Calculated properties

At the HSE06 + spin-orbit coupling level, BiSbTe3 in P2/m shows an intrinsic σ/τ at 300 K of 0.30 ×10¹⁸ per Ω m s, an intrinsic σ/τ at 600 K of 2.5 ×10¹⁸ per Ω m s and an intrinsic σ/τ at 900 K of 6.0 ×10¹⁸ per Ω m s.